Calculated properties

the reaction CH2CCHNCH2* → CH2CCHNCH* + H* on Al/Cu-terminated θ-CuAl2(101) by harmonic transition-state theory on r2SCAN+rVV10//rev-vdW-DF2 (remark: the same calculation in rev-vdW-DF2 missed its lab check on barriers) -> log10 of the rate constant of the forward reaction in s⁻¹ at 200 °C 3.2, log10 of the rate constant of the forward reaction in s⁻¹ at 300 °C 5.0, log10 of the rate constant of the forward reaction in s⁻¹ at 400 °C 6.3, log10(k$_{rev}$/s⁻¹) at 300 °C, per site at unit coverages 5.9, log₁₀ of the surface reaction probability per collision from the gas phase at 300 °C 0.0
hydroxylated (101) surface of α-cristobalite SiO$_{2}$, 4.9 OH nm⁻², all single silanols, reaction O-Ni(dmamp)* + H2O → O-Ni(OH)* + Hdmamp (co-reactant's ligand exchange; following O-H* + Ni(dmamp)2 → O-Ni(dmamp)* + Hdmamp; the grafted Ni is bonded to one O and one OH of the surface; dmamp = 1-dimethylamino-2-methyl-2-propoxo), 1.63 nm² supercell by transition-state theory on rev-vdW-DF2//r2SCAN+rVV10 (remark: r2SCAN+rVV10 missed its lab check on barriers; a lower path may exist; a spin crossing wasn't calculated; its electronic state is in doubt; the products lie above the transition state; the reference surface isn't in its lowest form; the reference surface relaxed to a lower form) -> log10 of the gas-surface reaction rate in s⁻¹ per free site at a reactant gas pressure of 1 Torr and 100 °C 3.4, log10 of the gas-surface reaction rate in s⁻¹ per free site at a reactant gas pressure of 1 Torr and 200 °C 3.0, log10 of the gas-surface reaction rate in s⁻¹ per free site at a reactant gas pressure of 1 Torr and 300 °C 2.8, log10 of the gas-surface reaction rate in s⁻¹ per free site at a reactant gas pressure of 1 Torr and 400 °C 2.6
Zn$_{2}$SnO$_{4}$ (P$_{4122}$):Ti_Zn 6.25%, 1.5×10²¹ cm⁻³, neutral impurity under periodic boundary conditions, site surrounded by 6 O, site-symmetry group 2, cell held at the undoped r2SCAN lattice, without spin-orbit coupling by LAK on r2SCAN geometries (remark: the same calculation in HSE06 missed its lab check) -> electron effective mass from the plasma frequency 0.491 m_e, bare plasma energy 2.08 eV
InAl3P4 (P-43m), Br on P's site, an ordered alloy by r2SCAN with HSE06 band edges (remark: the host's gap may be too narrow) -> (2+/0) charge transition level above the VBM 1.98 eV, (2+/0) charge transition level below the CBM 0.43 eV
zirconium trialuminide (I4/mmm), freestanding 1.27 nm (110) film, D0_23, 9-layer slab, both surfaces Al-terminated, T = 300 K, transport along [1$\bar{1}$$\bar{1}$] by r2SCAN (remark: not checked against measurements) -> ballistic conductance per unit width 4.85 G₀/nm, Sharvin conductance per unit cross section G$_{Sh}$/A 0.296 ×10¹⁵ S/m², conductance per unit cross section relative to bulk in the ballistic limit 0.944, CRTA conductivity divided by the bulk value at identical τ 0.837
β-silicon nitride, niobium dopant on a silicon site, charge 0, spin 1/2, about Cs symmetry, nucleus: Nb with 5 N at 1.94 to 2.76 Å, part of the defect and with the most spin by DD-PBE0 on HSE06 geometries (remark: transition-metal guests' couplings missed their lab check; the orbital term is left out, and may be large) -> dipolar ⁹³Nb hyperfine coupling T (A∥ = A$_{iso}$ + 2T) 84.3 MHz
antiparallel bilayer of GaSe-type AlS on GaS in AbbA BaaB stacking, stacking order: bottom → top, anions: uppercase, in-plane lattices: strained to match by LDA (remark: not checked against measurements) -> distance from the top atomic plane of the lower layer to the bottom atomic plane of the upper layer 3.076 angstrom, electrostatic potential of the top vacuum region relative to the bottom one 22.8 mV, interlayer shear mode of rigid layers 18.3 cm^-1, out-of-plane rigid-layer mode frequency 35.7 cm^-1
an adlayer of HfCp on Si-terminated HfSi(210) (axes b < c < a), 2.14 nm² cell by rev-vdW-DF2 -> Φ(θ = 0.5 nm⁻²) 4.03 eV, mean Bader charge per adsorbate at 0.5 per nm² 0.55 e, Φ(θ = 3.3 nm⁻²) 3.21 eV, mean Bader charge per adsorbate at 3.3 per nm² 0.29 e, Φ(θ = 3.7 nm⁻²) 3.42 eV, mean Bader charge per adsorbate at 3.7 per nm² 0.30 e
θ-TaN(0001) with a full layer of NH in the next N sites and adsorbed Cl$_{2}$, molecular adsorbate, areal density 1.12 nm⁻² by r2SCAN+rVV10 (remark: an idealized termination; at best metastable, as a reacted form is lower in r2SCAN+rVV10) -> energy cost of deforming the surface to its adsorbed geometry 0.02 eV, ΔE$_{def}$ of the adsorbate 0.38 eV, interaction energy of the deformed adsorbate and surface -0.95 eV, nonlocal dispersion contribution to the adsorption energy -0.13 eV, zero-point energy change upon adsorption (ΔZPE) -0.01 eV, highest adsorbate harmonic frequency 269 cm^-1
shorted MIM capacitor with a wurtzite AlN(0001) dielectric and Pt(111) electrodes, 8 cation planes thick, fcc Pt strained to fit the film, abrupt single-domain model, with 1 N removed and 1 O added for each outermost cation at its top interface, polarized away from the top interface by TASK on r2SCAN+rVV10 geometries (remark: not checked against measurements; an electrode reconstructed; an electrode reconstructed in the reference capacitor) -> top-interface CBO shift from the stoichiometric-interface value -0.85 eV
non-crystalline In–Ga–Zn oxide with [In]:[Ga]:[Zn] = 3:2:1, O atom (bonded to 2 In and 1 Ga; 3.71 Å from the defect) at an O vacancy holding one H (charge +1; as H on metal; the missing O was bonded to 2 In, 1 Ga and 1 Zn; nearest metals Ga at 1.8 Å, Zn at 2.1 Å, In at 2.2 Å, In at 2.5 Å and In at 3.4 Å) by r2SCAN (remark: such values missed their lab check; a learned potential made the glass) -> C_Q(¹⁷O) 4.46 MHz, asymmetry parameter η of the electric field gradient tensor 0.67
bare (10$\bar{1}$0) facet of AlN, band of the symmetric C-H stretch of CH3 bonded to N (6 modes per cell) at the reacting site after the step Hf(NMe2)4 → Hf(NMe2)3* + NMe2*, 0.9 nm² surface cell by r2SCAN+rVV10 (remark: the product may have lower forms) -> intensity-weighted harmonic frequency ΣI_iω_i/ΣI_i 2933 cm^-1, anharmonic vibrational frequency in the Morse approximation 2801 cm^-1, harmonic freq. (deuterated, H → D) 2110 cm^-1